Calculated properties

IrWO5 in Amm2; HSE; volume 12.8 Å³ per atom